WSi₂ [I4/mmm]
functional: DFT (r2SCAN)
average Bader charge of W: 0.09 e
average Bader charge of Si: -0.04 e